Simulation summary

barium palladium silicide (BaPd2Si2) in C2/c, monoclinic by r2SCAN → absorption of a small sphere in water (400 to 700 nm) 23 μm²/μm³, absorption of a small sphere in water (700 to 1350 nm) 6.6 μm²/μm³
Pd5Pt5Cu2 in C2/m by r2SCAN → absorption of a small sphere in water (400 to 700 nm) 14 μm²/μm³, absorption of a small sphere in water (700 to 1350 nm) 2.4 μm²/μm³
intermetallic SrIrAl4 in Pmma, orthorhombic by r2SCAN → absorption of a small sphere in water (400 to 700 nm) 11 μm²/μm³, absorption of a small sphere in water (700 to 1350 nm) 5.8 μm²/μm³
platinum indium antimonide (Pt9In2Sb) in P4/mmm, tetragonal by r2SCAN → absorption of a small sphere in water (400 to 700 nm) 10 μm²/μm³, absorption of a small sphere in water (700 to 1350 nm) 2.3 μm²/μm³
intermetallic TiTa2W in Fm-3m, cubic by r2SCAN → absorption of a small sphere in water (400 to 700 nm) 15 μm²/μm³, absorption of a small sphere in water (700 to 1350 nm) 5.7 μm²/μm³
intermetallic SrRhSn5 in P4/mmm, tetragonal by r2SCAN → absorption of a small sphere in water (400 to 700 nm) 13 μm²/μm³, absorption of a small sphere in water (700 to 1350 nm) 3.6 μm²/μm³
intermetallic Sr3Ni2 in Cmmm, orthorhombic by r2SCAN → absorption of a small sphere in water (400 to 700 nm) 26 μm²/μm³, absorption of a small sphere in water (700 to 1350 nm) 9.2 μm²/μm³
barium palladium arsenide (Ba3Pd2As4) in C2/m, monoclinic by r2SCAN+rVV10 → absorption of a small sphere in water (400 to 700 nm) 14 μm²/μm³, absorption of a small sphere in water (700 to 1350 nm) 4.6 μm²/μm³
intermetallic Cu3ZnGa in Cmcm, orthorhombic by r2SCAN → absorption of a small sphere in water (400 to 700 nm) 22 μm²/μm³, absorption of a small sphere in water (700 to 1350 nm) 1.9 μm²/μm³
Ca4GeInN2 in Amm2, orthorhombic by r2SCAN → absorption of a small sphere in water (400 to 700 nm) 22 μm²/μm³, absorption of a small sphere in water (700 to 1350 nm) 4.6 μm²/μm³
intermetallic ZrTaPd14 in P4/mmm, tetragonal by r2SCAN → absorption of a small sphere in water (400 to 700 nm) 11 μm²/μm³, absorption of a small sphere in water (700 to 1350 nm) 4.6 μm²/μm³
intermetallic TaNiIrGa in I-4m2, tetragonal by r2SCAN → absorption of a small sphere in water (400 to 700 nm) 9.5 μm²/μm³, absorption of a small sphere in water (700 to 1350 nm) 2.0 μm²/μm³